Simulation summary

1. wurtzite GaN carrying Mg on the cation sublattice at 2.08% site occupancy and O on the anion sublattice at 2.08% site occupancy, no applied stress, one SQS realization with cell contents Ga$_{47}$MgN$_{47}$O: r2SCAN+rVV10 mean Bader charge of Ga 1.67 e, mean Bader charge of Mg 1.70 e, mean Bader charge of N -1.68 e, mean Bader charge of O -1.42 e
2. third transition state in the aqueous cleavage of the Si-O bond of Si(OH)2-O in the ring Si(OH)2O(SiH2O)3 (a cluster model of SiO2) by H3PO4, 3 further explicit waters, etchant at 1 mol/L, associative path; at this point: Si-O breaks: B3LYP-D4/C-PCM Si-O distance (bond to the leaving group) 2.217 Å, magnitude of the imaginary frequency 86 cm-1
3. the gas-phase dissociative ionization e⁻ + CrOF4 → CrF4 + O⁺ + 2 e⁻: ωB97M-V//ωB97X-D3(BJ) (remark: not checked against measurements) thermochemical threshold energy at 0 K 14.85 eV
4. amorphous HfO2 with 6.7 OH per nm², reaction [C5H7O2]* + Hf(NMe2)4 → NMe2* + [C5H7O2]Hf(NMe2)3* (Hf(NMe2)4 = tetrakis(dimethylamido)hafnium) at a full inhibitor layer of acetylacetone (enol) (bound by Hacac + OH* → C5H7O2* + H2O; 3.3 per nm²), less one molecule per cell,, 1.19 nm² cell: optB88-vdW//r2SCAN+rVV10 (remark: not checked against measurements; from a constrained structure, not a true saddle; one patch of a glass that a learned potential made; the constraint may raise the top) transition-state energy (relative to the separated reactants) 0.98 eV, activation barrier (from the adsorbed state) 1.97 eV
5. O-covered Ru(0001) at a coverage of 4.0 O atoms/nm², starting from the clean surface, 0.76 nm² surface cell: r2SCAN+rVV10 (remark: from a provisional projection) mean O-Ru ICOHP (added O bonded to 3 Ru, in an hcp hollow) -3.52 eV, mean O-Ru bond order ICOBI (added O bonded to 3 Ru, in an hcp hollow) 0.47
6. pristine RuAl (110) facet, Cl atom (bonded to Al and 2 Ru of the surface; one of 2 alike) of reacted PCl3 (split into P (on Al and Ru) and 3 × Cl (on Al and Ru)), adsorbed at a surface density of 1.00 × 10¹⁴ per cm²: PBEsol ΔSCF on r2SCAN+rVV10 geometries (remark: its lab check passed, but had no case like this; other products may be lower) core-level Cl 2p3/2 binding energy (from the Fermi level, calibrated to one measured line) 198.92 eV
7. PdTiSi in #62, r²SCAN geometry, b < a < c setting: r²SCAN product ρλ of resistivity and mean free path (constant mean free path, along a) 124 ×10⁻¹⁶ Ω m², product ρλ of resistivity and mean free path (constant mean free path, along b) 89.0 ×10⁻¹⁶ Ω m², product ρλ of resistivity and mean free path (constant mean free path, along c) 111 ×10⁻¹⁶ Ω m², product ρλ of resistivity and mean free path (constant mean free path, from the conductivity's mean over directions) 106 ×10⁻¹⁶ Ω m²
8. GeH$_2$(NiPr$_2$)⁺ + H + 2e⁻ channel in electron ionization of gaseous GeH$_3$(NiPr$_2$): PBE0-D3(BJ)//ωB97X-D3(BJ) (remark: not checked against measurements) thermochemical threshold energy at 0 K 9.37 eV
9. gaseous Ir(NH2)3, name: triamidoiridium: PBE0-D3(BJ)//ωB97X-D3(BJ) (remark: not checked against measurements) vertical ionization energy 7.53 eV, adiabatic ionization energy 7.55 eV, adiabatic electron affinity -0.12 eV, anion vertical detachment energy 1.13 eV
10. the gas-phase reaction InCl(NH2)2 → In(NH2)2 + Cl: PBE0-D3(BJ) In-Cl distance to the leaving ligand in the reactant 2.336 Å, total Wiberg-Mayer bond order to the leaving ligand 0.86, relaxed force constant of the bond that breaks 195 N/m, Bader charge on the leaving ligand in the reactant -0.62 e, electronic dissociation energy to unrelaxed fragments 409 kJ/mol
11. amorphous In-Ga-Zn oxide (In:Ga:Zn = 3:1:2), O atom (bonded to 2 In and 2 Ga; to 3 In and 1 Ga without the defect; 2.94 Å from the defect) at interstitial H (charge -1; as a hydroxyl; nearest metals Zn at 2.2 Å, In at 2.4 Å, In at 2.6 Å, In at 2.7 Å and Ga at 3.0 Å): LAK on r2SCAN geometries (remark: such values missed their lab check; a learned potential made the glass; metals trap two of the electrons, and in HSE06 such forms are almost never as stable as charge +1) quadrupole coupling C_Q of ¹⁷O 4.30 MHz
12. CuAu-ordered GaAlAs2 in P-4m2, Co on Al's site, an ordered alloy: r²SCAN (remark: this charge state isn't settled) distance from the Co atom to its nearest neighbour, As (charge 0) 2.35 Å, displacement of the Co atom from the lattice site (charge 0) 0.01 Å
13. amorphous indium zinc oxide with an atomic In:Zn ratio of 1:5, Zn atom (bonded to 4 O; 2.31 Å from the defect) at an O vacancy (charge 0; the missing O was bonded to 1 In and 4 Zn; nearest metals Zn at 1.7 Å, Zn at 1.7 Å, In at 2.3 Å, Zn at 2.3 Å and Zn at 2.4 Å): r²SCAN (remark: not checked against measurements; a learned potential made the glass; it may ionize in a larger cell; with the core hole its sign may differ) initial-state Zn 1s binding-energy shift (relative to its element's mean in the defect-free film) 0.08 eV, initial-state Zn 1s binding-energy shift (relative to the same atom without the defect) 0.04 eV
14. amorphous InGaZnO$_4$ (a-InGaZnO$_4$), O atom (bonded to 1 In, 1 Ga and 1 Zn; 1.78 Å from the defect) at interstitial H (charge -1; as a hydroxyl; nearest metals Zn at 2.4 Å, Ga at 2.7 Å, In at 2.8 Å, In at 2.9 Å and Zn at 3.3 Å): LAK on r2SCAN geometries (remark: such values missed their lab check; a learned potential made the glass; metals trap two of the electrons, and in HSE06 such forms are almost never as stable as charge +1; includes a lasting rearrangement of the glass) quadrupole coupling C_Q of ¹⁷O -3.49 MHz
15. the reaction Mo(N(CH3)2)4* + H* → Mo(N(CH3)2)3* + HN(CH3)2* on Si-terminated Mo3Si(110): optB88-vdW//rev-vdW-DF2 (remark: this method puts whole depositions too far uphill; an adsorbed state has a lower form, perhaps behind a barrier) reaction energy (each species adsorbed separately) -3.35 eV
16. a-SiO$_2$ terminated by OH at an areal density of 4.1 nm⁻², band of the O-H stretch of OH bonded to Si (2 modes per cell) at the reacting site before the step O-H* + SiMe2(NMe2)2 → O-SiMe(NMe2)2* + CH4, cell area 1.5 nm²: r2SCAN+rVV10 (remark: such values missed their lab check in r2SCAN+rVV10; one small patch, and a learned potential made the glass) harmonic wavenumber of the band's lowest mode 3831 cm-1, harmonic wavenumber of the band's highest mode 3861 cm-1, harmonic wavenumber (as seen by a field normal to the surface) 3859 cm-1, harmonic wavenumber (as seen by a field parallel to the surface) 3835 cm-1
17. second transition state in the aqueous cleavage of the In-P bond of In(OH)2(H2O)-PH2 (a cluster model of InP) by acetic acid, 3 further explicit waters, etchant at 1 mol/L, a path on which the metal first binds the new group; at this point: 3 H transfers: B3LYP-D4/C-PCM In-P distance (bond to the leaving group) 2.523 Å, magnitude of the imaginary frequency 1156 cm-1
18. bare Mo(110), reaction Mo(NtBu)2(NMe2)2 → Mo(NtBu)2(NMe2)* + NMe2* (Mo(NtBu)2(NMe2)2 = bis(tert-butylimido)bis(dimethylamido)molybdenum) at a full inhibitor layer of butylphosphonic acid (bound by BuPO3H2 → PC4H10O3* + ½ H2; 5.9 per nm²), 1.54 nm² cell, gas at 10 Pa: transition-state theory on r2SCAN+rVV10 (remark: not checked against measurements; a structure isn't fully relaxed; a surface atom is drawn up, over an unknown barrier; an inhibitor lifts off the surface, over an unknown barrier; from a constrained structure, not a true saddle; includes a rearrangement of the surface; its electronic state is in doubt; the final products' energy is unknown; the inhibitors move aside, over an unknown barrier; with estimated vibrations) log10 of the net rate per site in s⁻¹, ignoring competing reactions (150 °C) -58.7, log10 of the net rate per site in s⁻¹, ignoring competing reactions (250 °C) -48.9, log10 of the net rate per site in s⁻¹, ignoring competing reactions (350 °C) -42.2
19. gas-phase dissociative ionization e⁻ + RuMe4 → RuMe3⁺ + CH3 + 2 e⁻: r2SCAN-D4//ωB97X-D3(BJ) (remark: not checked against measurements) thermochemical threshold energy at 0 K 9.80 eV
20. an interstitial O2 molecule in amorphous In-Ga-Zn oxide (In:Ga:Zn = 1:3:6), at a site beside a void where it rests at charge 0 as a triplet O2 molecule, with O bonded to Zn at 2.32 Å, and O bonded to no metal: HSE (remark: a learned potential made the glass; not checked against measurements, and a related check on crystals missed; one site in one model; includes a lasting rearrangement of the glass) effective correlation energy U 0.46 eV
21. 4H-SiC, C$_\text{i}$-Ga$_\text{Si}$ complex, 4H polytype, charge state +1, point group Cs: RPBE at r2SCAN's lattice bond length C-C (at the defect) 1.263 Å
22. dissociative electron attachment to gas-phase CoOI$_2$ yielding O⁻ and CoI$_2$: CCSD(T)//ωB97X-D3(BJ) (remark: not checked against measurements; a ground state's spin is unsure) thermochemical threshold energy at 0 K 0.56 eV
23. a (001) superlattice of perovskite SrTiO3 and BaTiO3, 1 and 3 cation planes in turn, stress-free: GGA-PBEsol (remark: not checked against measurements) energy relative to 0.25 perovskite SrTiO3 + 0.75 perovskite BaTiO3 8.5 meV per formula unit
24. Zn on Al's site near the interface of amorphous Al2O3 on amorphous InGaZn4O7, 2.1 Å into the amorphous Al2O3 from interface 1, at a site bonded to 4 O, Fermi level at the VBM of amorphous InGaZn4O7, against hcp Zn and fcc Al: HSE (remark: one site in one model; a hybrid's energy for a metal is a doubtful reference; not checked against measurements) formation energy (charge -1) 6.26 eV
25. the reaction 1.321 TaSi2(s) + TaBr5(g) → 0.4643 Ta5Si3(s) + 5/4 SiBr4(g): RPBE//rev-vdW-DF2 (remark: this method missed its lab check, putting depositions too far uphill) electronic reaction energy -0.04 eV, reaction free energy with each gas at 1 bar (200 °C) -0.16 eV, reaction free energy with each gas at 1 bar (300 °C) -0.18 eV, reaction free energy with each gas at 1 bar (400 °C) -0.20 eV
26. amorphous InGaZnO_x (In/Ga/Zn molar ratio 1/3/2), O atom (bonded to 3 Ga and 1 Zn at 1.88 to 2.22 Å), non-defective cell, melt-quench realization 2: LAK on r2SCAN geometries (remark: such values missed their lab check; a learned potential made the glass) quadrupole coupling C_Q of ¹⁷O -2.87 MHz
27. Hf(OH)$_4$(H$_2$O)$_2$ + C$_3$H$_4$O$_4$ = Hf(C$_3$H$_2$O$_4$)(OH)$_2$(H$_2$O)$_4$ (aqueous), ligand, in any protonation state: malonate: r2SCAN-D4/SMD//B3LYP-D4 with 12 explicit outer waters (remark: not checked against measurements, and ωB97M-V/SMD's mean absolute error on binding constants is 1.8 log units) log10 of the equilibrium constant at 25 °C 8.6
28. polar orthorhombic Pca2₁ Hf$_{0.5}$Zr$_{0.5}$O$_2$ with an O vacancy at the 180° domain wall on (010), tetragonal distortion in antiphase across a Pbca-like boundary, polar layers not offset, cation planes alternating along the c axis, net charge +2, defect at nonpolar parent coordinates (0.25, 0.25, 0.25), O site of coordination number 4, 53 Å² of boundary per defect, boundary motion with O traversing the cation plane: LDA on r2SCAN+rVV10 geometries (remark: not checked against measurements) barrier for the same area of wall without the defect 0.766 eV
29. ordered Ge$_{0.25}$Si$_{0.75}$ in #115, Ag$_\text{i}$ center, ordered phase of the alloy, optimal growth conditions for incorporation, Ag chemical potential 0 eV relative to its elemental reference: r2SCAN with HSE06 band edges (remark: a lower state may be missing; not checked against measurements) formation energy with Fermi level at valence band top (charge +1) 1.86 eV, formation energy with Fermi level at valence band top (charge -1) 4.14 eV, formation energy with Fermi level in mid gap 2.32 eV
30. perovskite superlattice with SrTiO$_3$ and CaHfO$_3$ layered parallel to the (111) plane, 3 and 1 cation planes in turn, stress-free, space group R3, pseudocubic axes a ≤ b ≤ c: GGA-PBEsol (remark: the same calculation in PBEsol on the r2SCAN+rVV10 structure missed its lab check) optical permittivity along a 5.55, optical permittivity along b 5.56, optical permittivity along c 5.55
31. gas-phase reaction Al(CH3CH(CH2)CH3)2Cl → Al(CH3CH(CH2)CH3)(CH3)Cl + CH3CHCH2: ωB97M-V//PBE0-D3(BJ) in PySCF (remark: not checked against measurements) reaction enthalpy at 298 K 80.7 kJ/mol
32. bare α-Al2O3(0001), reaction Al(CH3COO)3* + 3 H* (on O) → Al vacancy holding 3 H + Al(CH3COO)3(g) at a top Al atom (originally bonded to 3 O), 1.37 nm² cell: rev-vdW-DF2//r2SCAN+rVV10 (remark: not checked against measurements; a state may be metastable) desorption energy of the etch product 5.69 eV